Calculated properties

crystal & space group & case & functional & remark & migration barrier (along [001]) [eV] & upper bound on the migration barrier (in all three dimensions) [eV] & top of the highest hop in which the guest moves (above the lowest guest-vacancy pair) [eV] \\
\hline
tantalum disilicide (TaSi$_{2}$) & P6$_{2}$22 & vacancy-mediated Nb diffusion, on the Ta sublattice, in a pair with one Ta vacancy & PBEsol on r2SCAN geometries & not checked against measurements; an upper bound; activation energies built on it missed their lab check & 5.55 & 5.57 & 5.36 \\